Simulation summary

crystal	space group	method	remark	formation energy from the elements [eV/atom]
Au4SrSb4	I4/m	SOGGA	doubtful: it includes the strain energy of another functional's geometry	-0.2
ordered In0.5Al0.25Ga0.25Se	P1	AM05	doubtful: it includes the strain energy of another functional's geometry	-0.5
PtGe4	P3121	PBEsol	-	-0.2
ordered Sr0.5Ca1.5IrAgN	Fmmm	PBEsol	-	-0.6